Calculated properties

intermediate in the aqueous cleavage of the Si-Ge bond of Si(GeH3)(OH)2-GeH3 (a cluster model of SiGe) by water (helped by F⁻), 3 further explicit waters, etchant at 1 mol/L, direct path with no adduct; at this point: with the bond broken and a new group on the center by B3LYP-D4/C-PCM => Si–Ge(leaving group) distance 4.453 Å
2×1-reconstructed Si(100) slab with both atoms of every dimer singly H-terminated, C atom (in C10H10Ni; bonded to H and 2 C, and to Si of the surface; one of 2 alike) of reacted NiCp2 (inserted into a surface Si-Si bond), coverage 0.85 per nm² by HSE06 ΔSCF on r2SCAN+rVV10 geometries (remark: its lab check passed, but had no case like this; other products may be lower) => E_B(C 1s) (adsorbate-free surface E_vac = 0, calibrated to one experimental line) 288.98 eV
perovskite SrTiO3 with 1 Hf for Ti in 4 formula units, (001) film at -2% biaxial strain, space group P4 by DFT (LDA) (remark: not checked against measurements; for one orientation of the dopants) => strain energy with respect to the stress-free structure 23.3 meV per formula unit, average in-plane normal stress (positive in tension) -4.7 GPa
diffusion of the Al vacancy along the Σ3 (112)[1-10] symmetric tilt grain boundary in L12 Al3Sc by DFT (r2SCAN) (remark: not checked against measurements) => ΔE_m ([1-10]) 1.06 eV, ΔE_m ([11-1]) 0.86 eV, minimum migration barrier over directions, relative to the bulk value -0.19 eV, migration barrier in the easiest direction minus the bulk's, plus the segregation energy -0.56 eV
gas-phase reaction SnMe3Et → SnMe2Et + Me by PBE0-D3(BJ) => Sn-C bond length to the leaving ligand in the reactant 2.151 Å, cumulative Wiberg-Mayer bond order of the leaving ligand to the remaining fragment 0.88, relaxed force constant of the dissociating bond 210 N/m, q_Bader(leaving ligand) in the reactant -0.40 e, electronic dissociation energy with fragments kept at their geometries in the reactant 332 kJ/mol
amorphous 2:1:2 indium-gallium-zinc oxide, O atom (bonded to 1 Ga and 2 Zn; to 2 Ga and 1 Zn without the defect; 2.90 Å from the defect) at an O vacancy holding one H (charge +1; as H on metal; the missing O was bonded to 1 In and 2 Ga; nearest metals Ga at 2.1 Å, Ga at 2.4 Å, In at 2.7 Å, Zn at 3.2 Å and Zn at 3.2 Å) by DFT (r2SCAN) (remark: not checked against measurements; a learned potential made the glass; without the cell's charged background, about 0.2 eV higher per unit of positive charge; with the core hole its sign may differ) => initial-state O 1s binding energy relative to the average for oxygen in the defect-free film -0.34 eV, initial-state O 1s core-level binding energy shift relative to the same atom in the defect-free structure -0.58 eV
reaction Ru(dmbd)(CO)3* → Ru(CO)3* + dmbd* on Al-terminated RuAl(100), dmbd: 2,3-dimethylbutadiene by optB88-vdW//rev-vdW-DF2 (remark: this method puts whole depositions too far uphill) => reaction energy for separately adsorbed reactants and products -2.72 eV
gaseous GaMe(NiPr2)⁻, singlet, anion of: (diisopropylamido)(methyl)gallium by ωB97X-D3(BJ) => Ga partial atomic charge (Hirshfeld) -0.12 e, methyl ligand Hirshfeld charge q(Me) -0.37 e, Hirshfeld charge on the diisopropylamido ligand -0.51 e
reaction Co(tmeda)Cl2* → CoCl2* + tmeda* on Al/Co-terminated CoAl(110), tmeda: tetramethylethylenediamine by harmonic transition-state theory on optB88-vdW//rev-vdW-DF2 (remark: the same calculation in rev-vdW-DF2 missed its lab check on barriers; only an estimate, as no saddle converged) => log10 k_f(200 °C) in s⁻¹ 6.5, log10 k_f(300 °C) in s⁻¹ 7.8, log10 k_f(400 °C) in s⁻¹ 8.7, log10 of the reverse rate constant in s⁻¹ at 300 °C, per site at unit coverages 5.8, log10 of the fraction of gas-phase collisions with the surface that lead to reaction at 300 °C 0.0
zinc-blende GaAs (F-43m), N on As's site next to a vacancy of Ga, charge -2, spin 1/2, about C1 symmetry, nucleus: Ga with 4 As at 2.47 to 2.50 Å, 5.77 Å from the atom with the most spin by DD-PBE0 on HSE06 geometries (remark: the isotropic part lacks core polarization) => isotropic hf interaction constant a of ⁶⁹Ga 41.5 MHz, Ga-69 dipolar hyperfine constant A_dip (A∥ = A_iso + 2A_dip) 10.1 MHz
gaseous Rh(C2H4), name: (ethylene)rhodium by ωB97M-V//ωB97X-D3(BJ) => contribution of rhodium 4d atomic orbitals to the molecular orbital that loses an electron on vertical ionization 98 %, RMS radius of the orbital vacated by vertical ionization 1.0 Å
aqueous conversion of [Fe(NO2)(H2O)5]²⁺ (pentagonal bipyramidal, sextet, ligand bound by 2 O) to [Fe(NO2)(H2O)5]²⁺ (octahedral, sextet, ligand bound by 1 N), ligand, in any protonation state: nitrite by PBE0-D3(BJ)/SMD//B3LYP-D4 with no outer waters (remark: not checked against measurements) => standard Gibbs energy change (ΔG°, 25 °C) 4.7 kJ/mol